Computed values

When a sheet of tetragonal BiOI [P4/nmm] (2 layers) is calculated with rev-vdW-DF2, the electron affinity is 4.96 eV.
We ran GGA-PBEsol on a (110) film of NiPt (about 8 Å thick ({100} on the underlying cubic axes), with Cu for the outermost Pt) and found that its density of states within about 0.2 eV of the Fermi level is 1.542 states/eV per atom, its spin polarisation near the Fermi level is -67.53 % and its largest spin moment on one atom is 0.702 μB.
When TiHfSi4 [P-1, no. 2] is calculated with GGA-PBEsol, the density of states within about 0.4 eV of the Fermi level is 0.269 states/eV per atom.
When the point defect V_Hf^0 in ZrHfC2 [Pmmn, no. 59] (32-atom cell) is calculated with LDA, the mean outward shift of the defect site's first shell of neighbours is 0.101 Å and the largest shift of a host atom is 0.108 Å.
We ran HSE06@PBE on the (001) surface of GeSiO4 [P-421m] (5.6 Å film) and found that its electron affinity is 4.57 eV.
When a sheet of Ge2TeSe is calculated with GGA-PBE, the electron affinity is 3.38 eV.
We ran GGA-PBEsol on the (001) surface of PdSi [P213] (7.3 Å film) and found that its computed band gap is 0.00 eV. In the lab, bulk PdSi (B31, Pnma) shows a band gap of 0 eV (a metal, no gap).
When the (110) surface of γ-CuBr [F-43m] (11.9 Å film) is calculated with GGA-PBEsol, the mean distance to the nearest neighbour is 2.380 Å, the distance between the film's outermost nuclei is 10.31 Å and the shortest distance between two atoms is 2.355 Å.